DFT results

Crystal, Space group, Method, Result, experiment
half-Heusler LiMgSb, #216, hybrid DFT (HSE06), computed Eg^dir 2.47 eV, -
MnGaO2(OH)·H2O, #7, r2SCAN+U+rVV10, computed Eg^dir 2.15 eV, -
BiOsS, #14, hybrid DFT (HSE06), computed Eg^dir 1.46 eV, -
Ca3Cu2Zn2P4, #164, hybrid DFT (HSE06), computed Eg^dir 1.14 eV, -
LiB2H7, #5, DFT-PBE, computed Eg^dir 6.19 eV, -
Au3Se2Br, Cmcm, hybrid DFT (HSE06), computed Eg^dir 1.78 eV, -
barium fluorogermanate, #132, DFT (r2SCAN), computed Eg^dir 7.22 eV, -
FeAlF6, R-3, hybrid DFT (HSE06), computed Eg^dir 5.63 eV, -
CoReO4Br, #160, DFT (r2SCAN), computed Eg^dir 1.59 eV, -
Cs2CaTiSe4, #70, DFT-PBE, computed Eg^dir 1.85 eV, -
CdGa2S4, P-42m, HSEsol, computed Eg^dir 2.86 eV; crystal density 4.08 g/cm^3, "CdGa2S4 (I-4): smallest direct gap = 3.44 eV (optical absorption); CdGa2S4 (defect chalcopyrite, I-4): density = 4.03 g/cm³"
In3PH2Te3, #1, DFT (r2SCAN), computed Eg^dir 2.19 eV, -
rock salt lithium hydride, -, DFT-PBE, computed Eg^dir 2.98 eV, -
CaFeO2Br, C2/m, r2SCAN+rVV10, computed Eg^dir 1.76 eV, -
Cs2PbMnF6, Fm-3m, r2SCAN+U, computed Eg^dir 4.02 eV, -
Li3CaCuN2, #74, hybrid DFT (HSE06), computed Eg^dir 1.37 eV; crystal density 2.84 g/cm^3; formation energy with respect to competing phases 26 meV per atom, -